Calculated properties

formula; space group; system; method; crystallographic density D_x [g/cm^3]; mean nearest-neighbor separation [angstrom]; a-axis length [angstrom]; b-axis lattice constant [angstrom]; unit-cell parameter c [angstrom]; lattice parameter β (conventional cell) [degrees]
Ga3SbPAs; Pm; 2 + 2 superlattice; DFT (PBEsol); 5.139; 2.424; 8.132; 4.065; 17.08; 90.06